First-principles data

TlBr3 (space group Cccm) | DFT (r2SCAN) | formation energy -0.6 eV/atom; vs observed: TlBr3 (phase not stated): formation enthalpy = -59 kcal/mol (298 K)
Cs2SnBrCl5 (space group I4mm) | DFT (r2SCAN) | formation energy -1.7 eV/atom
AuGe<sub>4</sub>P<sub>3</sub> (space group P-43m) | r2SCAN+rVV10 | formation energy 0.1 eV/atom
TaSc<sub>2</sub>C<sub>2</sub> (space group P-3m1) | r2SCAN+D4 | formation energy -0.8 eV/atom
Mn<sub>2</sub>NiZnO<sub>6</sub> (space group R3) | r2SCAN+U | formation energy -1.7 eV/atom
FeOHF (space group R3m) | r2SCAN+rVV10 | formation energy -1.6 eV/atom
AgBaNaSiTe<sub>4</sub> (space group I-4) | DFT (r2SCAN) | formation energy -0.8 eV/atom
Sn<sub>3</sub>In<sub>3</sub>AuPt<sub>2</sub> (space group P3m1) | r2SCAN+rVV10 | formation energy -0.4 eV/atom
defect chalcopyrite Al<sub>2</sub>CdTe<sub>4</sub> | r2SCAN+rVV10 | formation energy -0.6 eV/atom
Li2CaSnGeTe4 (space group Cm) | r2SCANh | formation energy -0.9 eV/atom
KAlSn5 (space group C2) | r2SCAN+rVV10 | formation energy -0.1 eV/atom
D03 AlCu<sub>3</sub> | DFT (r2SCAN) | formation energy -0.2 eV/atom; vs observed: AlCu3 (phase not stated): formation enthalpy = -16.8 kcal/mol (298 K)